The reaction Hf* + 4 Cl* + 4 HBr(g) → Hf vacancy + HfBr4(g) + 4 HCl(g) at a top Hf atom (originally bonded to 4 O and 3 Cl) on chlorinated monoclinic HfO2(-111) surface at a Cl coverage of 9.2 nm⁻² (1.31 nm² cell) was studied in ωB97M-V//r2SCAN+rVV10 (remark: r2SCAN+rVV10 missed its lab check on which materials etch; includes the strain of a crowded layer; may include a rearrangement of the surface), where its overall reaction energy per removed atom equals 1.78 eV.

The reaction Al* + 3 F* + Sn(acac)2(g) → Al vacancy + AlF2(acac)(g) + SnF(acac)(g) at a top Al atom (originally bonded to 5 F) on α-AlF3 (11-20) (1.39 nm² cell) was studied in rev-vdW-DF2//r2SCAN+rVV10 (remark: r2SCAN+rVV10 missed its lab check on which materials etch), where its overall reaction energy per removed atom equals 2.22 eV.

The reaction Al* + 3 H(Me2amd)(g) → Al vacancy holding 3 H + Al(Me2amd)3(g) (Me2amd = N,N'-dimethylacetamidinate) at a top Al atom (originally bonded to 3 O) on clean a-Al2O3 (1.11 nm² cell) was studied in ωB97M-V//r2SCAN+rVV10 (remark: r2SCAN+rVV10 missed its lab check on which materials etch; one patch of a glass that a learned potential made), where its overall reaction energy per removed atom equals -1.64 eV.

Within RPBE//r2SCAN+rVV10, the reaction Hf* + 4 F* + 3 Hhfac(g) → Hf vacancy + HfF(hfac)3(g) + 3 HF(g) at a top Hf atom (originally bonded to 6 F) on a-HfF4 (1.39 nm² cell) (remark: r2SCAN+rVV10 missed its lab check on which materials etch; one site of one small amorphous model) is found to have an overall reaction energy per removed atom of 1.53 eV.

The reaction Zr* + 4 F* + 4 HCl(g) → ZrCl4(g) + 4 HF(g) at the added Zr atom (originally bonded to 6 F) on β-ZrF4(100) with one added ZrF4 unit (1.54 nm² cell) was studied in ωB97M-V//r2SCAN+rVV10 (remark: r2SCAN+rVV10 missed its lab check on which materials etch), where its overall reaction energy per removed atom equals 2.92 eV.

Within HSE06-D3(BJ)//r2SCAN+rVV10, the reaction Zn* + 2 F* + CO(g) → Zn vacancy + ZnF2(CO)(g) at a top Zn atom (originally bonded to 4 F and 1 O) on fluorinated wurtzite ZnO(10-10), with 11.9 F per nm² (1.34 nm² cell) (remark: not checked against measurements; the surface is metastable, as it has a lower form) is found to have an overall reaction energy per removed atom of 2.36 eV.